DFT results

wurtzite AlN alloyed with Mg and Si at 16.7% and 16.7% of the cation sites, respectively ((0001) film under +2% biaxial strain, one quasirandom Al₃₂Mg₈Si₈N₄₈ supercell, lowest of the unconstrained polarization-reversal paths found, 48 f.u. reversed) was studied in r2SCAN+rVV10, where its volume per cation site (at the transition state) equals 21.67 Å³, its c/a ratio (at the transition state) equals 1.558 and its theoretical band gap (at the transition state) equals 3.2 eV.
antipolar Pbca ZrO₂ with a cation-site Sr fraction of 3.12% and O-site vacancy fractions of 1.56% compensating plus 3.12% uncompensated (no applied stress, one SQS realization with cell contents Zr₃₁SrO₆₁) was studied in r2SCAN+rVV10, where its volume per cation site equals 33.74 Å³.
yttrium-doped AlN, hexagonal BN-like polymorph with planarity enforced, 33.3% cation-site doping (lattice-matched in plane to wurtzite (0001), biaxially strained by 0%, one SQS supercell (Al₃₂Y₁₆N₄₈)) was studied in r2SCAN+rVV10, where its volume per cation site equals 23.81 Å³, its c/a ratio equals 1.468 and its mean in-plane stress (positive if tensile) equals -17.8 GPa.
wurtzite AlN containing 8.33 at.% yttrium relative to total cations ((0001) film under +3% biaxial strain, one quasirandom Al₄₄Y₄N₄₈ supercell, lowest of the unconstrained polarization-reversal paths found, 48 f.u. reversed) was studied in r2SCAN+rVV10, where its volume per cation site (at the transition state) equals 22.75 Å³, its c/a ratio (at the transition state) equals 1.515 and its theoretical band gap (at the transition state) equals 3.5 eV.
Hf₀.₇₅Zr₀.₂₅O₂ in the tetragonal P42/nmc phase with 6.25% germanium substitution on the cation sublattice (no applied stress, one SQS realization with cell contents Hf₂₃Zr₇Ge₂O₆₄) was studied in r2SCAN+rVV10, where its volume per cation site equals 33.12 Å³.
Y- and V-codoped o-ZrO₂ (Pca2₁), Y at 6.25% and V at 6.25% of the cation sublattice (zero stress, single Zr₂₈Y₂V₂O₆₄ SQS, homogeneous polarization switching via Pbcm, O ions crossing the cation planes) was studied in r2SCAN+rVV10, where its volume per cation site (at the transition state) equals 33.01 Å³ and its theoretical band gap (at the transition state) equals 2.1 eV.
Within r2SCAN+rVV10, wurtzite AlN alloyed with Zn and Ti at 8.33% and 8.33% of the cation sites, respectively ((0001) film under -1% biaxial strain, one quasirandom Al₄₀Zn₄Ti₄N₄₈ supercell, lowest of the unconstrained polarization-reversal paths found, 48 f.u. reversed) is found to have a volume per cation site (at the transition state) of 21.40 Å³, a c/a ratio (at the transition state) of 1.650 and a theoretical band gap (at the transition state) of 1.9 eV.
the antipolar Pbca phase of ZrO₂ with Mg and Nb substituted on 3.12% and 6.25% of the cation sites, respectively (no applied stress, one SQS realization with cell contents Zr₂₉Nb₂MgO₆₄) was studied in r2SCAN+rVV10, where its volume per cation site equals 33.37 Å³.
wurtzite AlN alloyed with Ga and Y at 8.33% and 8.33% of the cation sites, respectively (zero stress, single Al₄₀Ga₄Y₄N₄₈ SQS, lowest-energy unconstrained switching path found, 48 f.u. reversed) was studied in r2SCAN+rVV10, where its volume per cation site (at the transition state) equals 22.39 Å³, its c/a ratio (at the transition state) equals 1.614 and its theoretical band gap (at the transition state) equals 3.6 eV.
Within r2SCAN+rVV10, antipolar Pbca-Hf₀.₅Zr₀.₅O₂ with 12.5% of the host cations replaced by yttrium and 3.12% of the oxygen sites left vacant to compensate (-2% biaxial strain relative to the polar phase's (001) plane, lowest-energy orientation for this phase, one Hf₁₄Zr₁₄Y₄O₆₂ SQS cell) is found to have a volume per cation site of 33.88 Å³ and a mean in-plane stress (positive if tensile) of -2.0 GPa.
Within r2SCAN+rVV10, polar orthorhombic (Pca21) Hf₀.₅Zr₀.₅O₂ with Zn on 3.12% of the cation sites and compensating vacancies on 1.56% of the O sites ((001) film under -2% biaxial strain, one quasirandom Zr₁₆Hf₁₅ZnO₆₃ supercell, lowest of the unconstrained polarization-reversal paths found, 32 f.u. reversed) is found to have a volume per cation site (at the transition state) of 32.65 Å³ and a theoretical band gap (at the transition state) of 4.1 eV.
polar orthorhombic (Pca21) ZrO2 ((101) film at +3% biaxial strain, uniform polarization reversal through the tetragonal structure) was studied in r2SCAN+rVV10 (remark: the tetragonal structure is distorted), where its volume per cation site (at the transition state) equals 34.93 Å³ and its theoretical band gap (at the transition state) equals 4.5 eV.
Within r2SCAN+rVV10, polar orthorhombic (Pca21) HfO2 with Pr on 6.25% of the cation sites and compensating vacancies on 1.56% of the O sites (stress-free, one quasi-random Hf30Pr2O63 cell, uniform polarization reversal with oxygen crossing the cation planes, through Pbcm) (remark: 4f levels left out) is found to have a volume per cation site (at the transition state) of 33.04 Å³ and a theoretical band gap (at the transition state) of 3.9 eV.